{"formula": "triclinic Ag2CdSiSe3S", "sg": "No. 1", "xc": "r2SCAN", "rigidity modulus [GPa]": 13, "Young's modulus [GPa]": 36}
{"formula": "cubic TlMnF3", "sg": "No. 221", "xc": "r2SCAN", "rigidity modulus [GPa]": 29, "Young's modulus [GPa]": 76}
{"formula": "SbTeS", "sg": "C2/m", "xc": "r2SCAN+rVV10", "rigidity modulus [GPa]": 12, "Young's modulus [GPa]": 32}
{"formula": "cubic Fe5Co3", "sg": "No. 229", "xc": "r2SCAN", "rigidity modulus [GPa]": 122, "Young's modulus [GPa]": 306}
{"formula": "monoclinic MnCr2Se4", "sg": "No. 12", "xc": "r2SCAN", "rigidity modulus [GPa]": 36, "Young's modulus [GPa]": 91}
{"formula": "orthorhombic La6ZnSi2", "sg": "No. 71", "xc": "r2SCAN", "rigidity modulus [GPa]": 22, "Young's modulus [GPa]": 54}
{"formula": "tetragonal Ta2CrB2", "sg": "No. 127", "xc": "r2SCAN", "rigidity modulus [GPa]": 223, "Young's modulus [GPa]": 535}
{"formula": "Y3Sc2Al3O12 garnet", "xc": "r2SCAN", "rigidity modulus [GPa]": 92, "Young's modulus [GPa]": 234}
{"formula": "hexagonal Ba2Cd6Sn3", "sg": "No. 189", "xc": "r2SCAN", "rigidity modulus [GPa]": 25, "Young's modulus [GPa]": 63}
{"formula": "triclinic Pd13Te2", "sg": "No. 2", "xc": "r2SCAN", "rigidity modulus [GPa]": 30, "Young's modulus [GPa]": 85}
{"formula": "Y2NiZnSi2", "sg": "P-6m2", "xc": "r2SCAN", "rigidity modulus [GPa]": 54, "Young's modulus [GPa]": 136}
{"formula": "hexagonal Ti2CdC", "sg": "No. 194", "xc": "PBEsol", "rigidity modulus [GPa]": 65, "Young's modulus [GPa]": 166}
{"formula": "cubic AcB6", "sg": "No. 221", "xc": "r2SCAN", "rigidity modulus [GPa]": 157, "Young's modulus [GPa]": 364}
{"formula": "Zr6ZnPb2", "sg": "P-62m", "xc": "r2SCAN", "rigidity modulus [GPa]": 58, "Young's modulus [GPa]": 146}
{"formula": "monoclinic Ag2CdSiSeS3", "sg": "No. 7", "xc": "r2SCAN+rVV10", "rigidity modulus [GPa]": 14, "Young's modulus [GPa]": 39}
{"formula": "monoclinic HgCd2Te3", "sg": "No. 9", "xc": "r2SCAN+rVV10", "rigidity modulus [GPa]": 13, "Young's modulus [GPa]": 37}
{"formula": "tetragonal AgBTe2", "sg": "No. 122", "xc": "r2SCAN", "rigidity modulus [GPa]": 23, "Young's modulus [GPa]": 62}
{"formula": "hexagonal GdCdSn", "sg": "No. 189", "xc": "r2SCAN", "rigidity modulus [GPa]": 26, "Young's modulus [GPa]": 69}
{"formula": "trigonal Li2SrSiO4", "sg": "No. 152", "xc": "r2SCAN+rVV10", "rigidity modulus [GPa]": 63, "Young's modulus [GPa]": 157}
{"formula": "antiperovskite Y3SnC", "xc": "r2SCAN+rVV10", "rigidity modulus [GPa]": 69, "Young's modulus [GPa]": 165}
{"formula": "cubic ScCu2Al", "sg": "No. 225", "xc": "r2SCAN", "rigidity modulus [GPa]": 57, "Young's modulus [GPa]": 148}
{"formula": "orthorhombic Ba3Rh2In2", "sg": "No. 57", "xc": "r2SCAN+rVV10", "rigidity modulus [GPa]": 14, "Young's modulus [GPa]": 37}
{"formula": "Ba3Mo2O9", "sg": "R-3c", "xc": "r2SCAN", "rigidity modulus [GPa]": 27, "Young's modulus [GPa]": 73}
{"formula": "cubic Na2Pd6P", "sg": "No. 225", "xc": "r2SCAN", "rigidity modulus [GPa]": 28, "Young's modulus [GPa]": 78}
{"formula": "cubic TiOSe", "sg": "No. 198", "xc": "r2SCAN", "rigidity modulus [GPa]": 59, "Young's modulus [GPa]": 154}
{"formula": "rhombohedral Er2Rh3Si", "sg": "No. 166", "xc": "r2SCAN", "rigidity modulus [GPa]": 63, "Young's modulus [GPa]": 167}
{"formula": "half-Heusler VRuSb", "sg": "No. 216", "xc": "r2SCAN+rVV10", "rigidity modulus [GPa]": 55, "Young's modulus [GPa]": 149}
{"formula": "orthorhombic Sc2Al3", "sg": "No. 43", "xc": "r2SCAN", "rigidity modulus [GPa]": 49, "Young's modulus [GPa]": 122}
{"formula": "cubic Cs2TlMoF6", "sg": "No. 225", "xc": "r2SCAN+U", "rigidity modulus [GPa]": 13, "Young's modulus [GPa]": 36}
{"formula": "cubic MnPt7", "sg": "No. 225", "xc": "r2SCAN", "rigidity modulus [GPa]": 72, "Young's modulus [GPa]": 197}
{"formula": "tetragonal Ti2NbBi", "sg": "No. 131", "xc": "r2SCAN", "rigidity modulus [GPa]": 32, "Young's modulus [GPa]": 89}
{"formula": "orthorhombic Mg2SiSe4", "sg": "No. 62", "xc": "r2SCAN", "rigidity modulus [GPa]": 27, "Young's modulus [GPa]": 68}